Computed values

Crystal	Space group	Functional	Remark	Result
Ba5SnI4	I4/m, No. 87	HSE	-	theoretical energy gap 0.00 eV
SmCuO2	R-3m, No. 166	r²SCAN	4f levels left out	pressure coefficient of the band gap dE_g/dP 4.0 meV/GPa; theoretical V(dE_g/dV) -0.49 eV; theoretical direct band gap deformation potential ∂Eg,dir/∂ln V -0.36 eV; bulk modulus B 120 GPa